DFT results

Formula	Symmetry	Functional	Average volume per atom [Å³/atom]
CaCuO2	Cmcm	r²SCAN+U	12
Sc4GeAs2P	P2/m	DFT (r2SCAN)	20
Li5Hf2F13	C2/m	DFT (r2SCAN)	11
CsScSnCl6	P312	r²SCAN+rVV10	35
Ag2HfTe3	P21/m	r²SCAN+rVV10	28
RbPHSe3	C2/m	r²SCAN+rVV10	26
SrAg2ThBr8	P-1	r²SCAN+rVV10	33
Cs6Ag2O	P63mc	DFT (r2SCAN)	50
Ca2Cu	C2/m	DFT (r2SCAN)	31
Pb6Sb2AsI3	C2/m	r²SCAN+rVV10	35
Sc2In3	P4/m	DFT (r2SCAN)	23
Hf2ZrO	Pnna	DFT (r2SCAN)	17